We ran r²SCAN on PuAs (space group Pm-3m) and found that its lowest plasmon is 15.37 eV.
When ZnTi3N2 (space group P63/mmc) is calculated with r²SCAN, the lowest plasmon is 14.16 eV and the width of hyperbolic range is 0.00 eV.
When Ta10Nb (space group C2/m) is calculated with r²SCAN, the lowest plasmon is 20.20 eV.
We ran r²SCAN on Sr₂Pt₄P₃ (space group I4̄m2, no. 119) and found that its lowest plasmon is 14.60 eV and its width of hyperbolic range is 0.04 eV.
We ran r²SCAN on TlNi₂S₂ (space group I4/mmm, no. 139) and found that its lowest plasmon is 13.55 eV and its width of hyperbolic range is 0.00 eV.
When Fe₁₃Si₃ (space group Pm3̄m, no. 221) is calculated with r²SCAN, the lowest plasmon is 18.55 eV.
When NiRhP (space group P6̄2m, no. 189) is calculated with r²SCAN, the lowest plasmon is 22.95 eV and the width of hyperbolic range is 0.00 eV.